Simulation summary

HfZrSb (I4/mmm) was studied in r²SCAN, where its density equals 9.73 g/cm³, its cohesive energy equals 5.45 eV/atom and its states at Fermi level equals 0.574 per eV per atom. Rh3Zn2Ge (Cmcm) was studied in r²SCAN, where its density equals 10.60 g/cm³, its energy above competing phases equals 5 meV/atom, its cohesive energy equals 4.41 eV/atom and its states at Fermi level equals 0.23 per eV per atom. K3W2Mo4As6 (I4/mmm) was studied in r²SCAN, where its density equals 6.55 g/cm³, its energy above competing phases equals 44 meV/atom, its cohesive energy equals 4.22 eV/atom and its states at Fermi level equals 0.13 per eV per atom. Within r²SCAN, Na4SnS4 (sodium orthothiostannate) (P-42_1c) is found to have a density of 2.64 g/cm³, an energy above competing phases of -32 meV/atom and a cohesive energy of 3.30 eV/atom. In the lab, Na4SnS4 (P-421c) shows a density of 2.64 g/cm³ (tetragonal, experimental density). Within r2SCAN+rVV10, K3Cu3Sb2 (R-3m) is found to have a density of 4.19 g/cm³, an energy above competing phases of 84 meV/atom and a cohesive energy of 2.86 eV/atom. Within r²SCAN, cristobalite-type boron orthophosphate is found to have a density of 2.79 g/cm³, an energy above competing phases of -185 meV/atom and a cohesive energy of 5.97 eV/atom. Experimentally, it has a density of 2.81 g/cm³. CsRh2Sb2 (I4/mmm) was studied in r2SCAN+rVV10, where its density equals 7.07 g/cm³, its energy above competing phases equals -52 meV/atom, its cohesive energy equals 4.17 eV/atom and its states at Fermi level equals 0.29 per eV per atom. Within r2SCAN+rVV10, CsSb4O6I (P6/mmm) is found to have a density of 5.04 g/cm³, an energy above competing phases of 36 meV/atom and a cohesive energy of 4.01 eV/atom. V2BC (Cmcm) was studied in r2SCAN+rVV10, where its density equals 5.72 g/cm³, its energy above competing phases equals 42 meV/atom, its cohesive energy equals 6.71 eV/atom and its states at Fermi level equals 0.49 per eV per atom. Within GGA-PBE, CsPt (P4/mmm) (no spin) is found to have a density of 6.99 g/cm³, a cohesive energy of 2.63 eV/atom and a states at Fermi level of 2.28 per eV per atom. Ba2Sc3Rh9 (Immm) was studied in r²SCAN, where its density equals 8.35 g/cm³, its energy above competing phases equals 77 meV/atom, its cohesive energy equals 5.16 eV/atom and its states at Fermi level equals 0.88 per eV per atom. YRu2SiC (Cmcm) was studied in r²SCAN, where its density equals 7.36 g/cm³, its energy above competing phases equals -75 meV/atom, its cohesive energy equals 6.49 eV/atom and its states at Fermi level equals 0.45 per eV per atom. Ti2InB2 (P-6m2) was studied in r²SCAN, where its density equals 5.98 g/cm³, its energy above competing phases equals -24 meV/atom, its cohesive energy equals 5.63 eV/atom and its states at Fermi level equals 0.27 per eV per atom. Li3AgTe2 (Ibam) was studied in r²SCAN, where its density equals 4.55 g/cm³, its energy above competing phases equals 9 meV/atom and its cohesive energy equals 2.94 eV/atom. AcInGe (Imma) was studied in r²SCAN, where its density equals 7.94 g/cm³, its cohesive energy equals 3.95 eV/atom and its states at Fermi level equals 0.289 per eV per atom. SrLaBiTe (P4/mmm) was studied in r2SCAN+rVV10, where its density equals 6.39 g/cm³, its energy above competing phases equals 41 meV/atom and its cohesive energy equals 4.44 eV/atom. InAlCl4 (I4_1/a) was studied in r2SCAN+rVV10, where its density equals 2.78 g/cm³, its energy above competing phases equals 13 meV/atom and its cohesive energy equals 3.54 eV/atom. LaRu2Al3 (P6/mmm) was studied in r²SCAN, where its density equals 6.49 g/cm³, its cohesive energy equals 5.11 eV/atom and its states at Fermi level equals 0.772 per eV per atom. Rb2CaMgCl6 (I4/m) was studied in r2SCAN+rVV10, where its density equals 2.77 g/cm³, its energy above competing phases equals 2 meV/atom and its cohesive energy equals 3.81 eV/atom. Within r²SCAN, KTlF4 (P4/mmm) is found to have a density of 5.87 g/cm³, an energy above competing phases of 38 meV/atom and a cohesive energy of 3.43 eV/atom. As measured, KTlF4 (P31) has a density of 5.65 g/cm³ (measured density). V2Au6AlC (P2/m) was studied in r²SCAN, where its density equals 14.37 g/cm³, its energy above competing phases equals 38 meV/atom, its cohesive energy equals 4.36 eV/atom and its states at Fermi level equals 0.42 per eV per atom. Within r2SCAN+rVV10, CuAlSnSe4 (I-4) is found to have a density of 5.07 g/cm³, an energy above competing phases of 11 meV/atom and a cohesive energy of 3.76 eV/atom. Co5Ni26Si12 (P321) was studied in r²SCAN, where its density equals 7.79 g/cm³, its energy above competing phases equals 32 meV/atom, its cohesive energy equals 5.08 eV/atom and its states at Fermi level equals 0.57 per eV per atom. PuAl4 (I4/mmm) was studied in r²SCAN, where its density equals 5.90 g/cm³, its energy above competing phases equals 52 meV/atom, its cohesive energy equals 3.79 eV/atom and its states at Fermi level equals 0.54 per eV per atom. In the lab, PuAl4 (UAl4 type, Imma) shows a density of 6.02 g/cm³ (X-ray density, X-ray diffraction). Within r2SCAN+rVV10, Cs3TaSe4 (Pnma) is found to have a density of 4.79 g/cm³, an energy above competing phases of -175 meV/atom and a cohesive energy of 4.09 eV/atom. Within r2SCAN+rVV10, CsZn2As2 (I4/mmm) is found to have a density of 5.49 g/cm³, an energy above competing phases of 11 meV/atom, a cohesive energy of 2.50 eV/atom and a states at Fermi level of 0.27 per eV per atom. Ba5Pt3Sb (R3m) was studied in r2SCAN+rVV10, where its density equals 6.86 g/cm³, its cohesive energy equals 4.37 eV/atom and its states at Fermi level equals 0.674 per eV per atom. AcOF (actinium oxyfluoride) (F-43m) was studied in r²SCAN, where its density equals 8.25 g/cm³, its energy above competing phases equals 39 meV/atom and its cohesive energy equals 6.50 eV/atom. Experimentally, AcOF (CaF2 type, Fm-3m) has a density of 8.28 g/cm³ (X-ray density from lattice constants, X-ray diffraction). Within GGA-PBE, LaFeSi (P4/nmm) (spin-restricted) is found to have a density of 6.12 g/cm³, a cohesive energy of 5.15 eV/atom and a states at Fermi level of 0.95 per eV per atom. Within GGA-PBE, CaCo2Ge2 (I4/mmm) (no spin) is found to have a density of 6.15 g/cm³, a cohesive energy of 4.35 eV/atom and a states at Fermi level of 0.42 per eV per atom. NbOCl2F (Cmcm) was studied in r2SCAN+rVV10, where its density equals 3.02 g/cm³, its energy above competing phases equals -1 meV/atom and its cohesive energy equals 5.04 eV/atom. Rh3Cd2Ge (P-3m1) was studied in r²SCAN, where its density equals 10.93 g/cm³, its energy above competing phases equals 43 meV/atom, its cohesive energy equals 4.00 eV/atom and its states at Fermi level equals 0.19 per eV per atom.